PBEsol predicts that a neutral Mg vacancy in MgAu5Cu4 (space group P4/mmm) (40-atom cell, from the pure elements) has a formation energy of 2.04 eV.

vdW-DF-cx predicts that Cu2S2SeSi (space group Imm2) (remark: doubtful) has a hole mass (harmonic mean over directions) of 1.120 m_e.